Within BEEF-vdW, the TiTaMoIr(110) surface [No. 216] (film thickness 4.4 Å) is found to have a work function of 4.5 eV. Within PET-OMAD-S+D3(BJ) (machine-learned potential), Sb4Te4Se3S [P1] is found to have a B0 of 43 GPa.